Simulation summary

## reaction Ni(iPr-dad)2(g) + 1/3 Si3H8(g) → NiSi(s) + 10/3 CH3CHCH2(g) + 2 CH3CN(g) + 2 HCN(g) + 10/3 H2(g), iPr-dad: 1,4-diisopropyl-1,4-diazabutadiene
ωB97M-V with measured sublimation enthalpies and rev-vdW-DF2's formation energy of the solid results
remark: this method missed its lab check
ΔH<sub>r</sub> at 298 K: 3.60 eV

## SiCl<sub>2</sub>(CH<sub>3</sub>)<sub>2</sub> on Cu(111)
optB88-vdW//rev-vdW-DF2 results
remark: the same calculation in rev-vdW-DF2 missed its lab check
E<sub>ad</sub> (negative = bound): -0.54 eV
ΔE<sub>f</sub> [CH<sub>4</sub>(g)/SiH<sub>4</sub>(g)/HCl(g)/H<sub>2</sub>(g) reference]: -2.03 eV